- La2AgCu (Pmn21), (010) surface, 7.5 Å film: DFT-r2SCAN work function 2.34 eV
- Nb2GaC (R-3m), (11-20) surface, 9.4 Å film: DFT-r2SCAN work function 3.58 eV